Computed values

rev-vdW-DF2 gives the decomposition of chemisorbed or physisorbed SiH2F to surface-bound SiH2 and F on Co/Si-terminated CoSi2(110) a length of the breaking F-Si bond in the transition state of 2.15 Å, a magnitude of the imaginary frequency at the transition state in the rigid-slab approximation of 180 cm⁻¹, a net Bader charge of the adsorbate at the transition state of -0.43 e and a ZPE(TS) − ZPE(reactant state) of -0.03 eV.